DFT results

## Y2Pt5P2 (space group P4/mmm)
HSE06 results
formation energy per atom: -1.2 eV/atom